We ran PBEsol on Ba2O6SnTi [No. 225] and found that its wavenumber of the lowest-lying optical phonon at the Brillouin zone centre (negative if imaginary) is 123.8 cm-1, its orientationally averaged electronic relative permittivity ε_r,∞ is 5.332, its mean long-wavelength refractive index is 2.309 and its birefringence n_∥ − n_⊥ relative to the optic axis is 0.000.